Computed values

DFT-HSE06 run on rhombohedral Sb2Te3 [R-3m], interstitial Ar (remark: a lower state may be missing; this method missed its lab check) finished: only stable charge = 0.00 e
DFT-HSE06 run on galena (PbS) [Fm-3m], Sr on Pb's site (remark: this method missed its lab check) finished: only stable charge = 0.00 e
DD-RSH-CAM run on sphalerite-type cadmium telluride, strontium substitutional on cadmium (Sr(Cd)) finished: only stable charge = 0.00 e
r2SCAN with HSE06 band edges run on ordered AlSb0.125As0.875 [F-43m, No. 216], interstitial argon atom (Ar(i)), ordered phase of the alloy (remark: a lower state may be missing) finished: only stable charge = 0.00 e
DFT-HSE06 run on zinc blende indium antimonide [F-43m, No. 216], interstitial argon atom (Ar(i)) (remark: a lower state may be missing; this method missed its lab check) finished: only stable charge = 0.00 e
DFT-HSE06 run on ordered Ga0.75Al0.25P [P-43m, No. 215], scandium substitutional on gallium (Sc(Ga)), ordered phase of the alloy finished: only stable charge = 0.00 e